DFT results

According to r²SCAN, an O atom (bonded to 1 Ga and 2 Zn; 3.28 Å from the defect) at interstitial H (charge +1; as a hydroxyl; nearest metals Zn at 2.3 Å, Ga at 2.4 Å, Ga at 2.8 Å, Zn at 3.0 Å and Zn at 3.1 Å) in Ga-Zn-O in the amorphous phase (Ga:Zn at. ratio 1:2) (remark: such values missed their lab check; a learned potential made the glass; includes a lasting rearrangement of the glass) has a ¹⁷O quadrupolar coupling constant C_Q of 5.28 MHz and an EFG tensor asymmetry of 0.24.